Calculated properties

According to HSE06, Ti2Mo2C3 [C2/m] has a lowest optical phonon at the zone centre (negative if imaginary) of 190.4 cm⁻¹.

At the PBEsol level, La3LuO6 [P3m1] (+3.6% uniaxial strain along [0001], other dimensions held) shows an energy relative to the unstrained cell of 8.486 meV/atom and a uniaxial stress, positive in tension of 4.886 GPa.

At the mBJ level, ordered CaCu2Te1.5Se0.5 [Cm] shows a computed band gap of 1.48 eV.

At the r2SCAN level, Ag2HgSiSSe3 [Cm] shows a computed band gap of 0.53 eV.

At the EV93 level, Ca2OsO6 [P-3] (using the Sr2OsO6 cell parameters) (remark: doubtful) shows a mean electronic relative permittivity of 6.929 and a long-wavelength refractive index (mean over directions) of 2.632.

At the PBEsol level, CaZn2Si [R-3m] shows a bulk modulus of 55 GPa.

According to Hartree-Fock, ordered CdSe0.4Te0.6 [R3m] has a volume of 35.5 Å³ per atom.

At the DD-RSH-CAM level, TiSi3C4 [P3m1] (+1.6% strain applied along the [0001] axis) shows a computed band gap of 1.52 eV.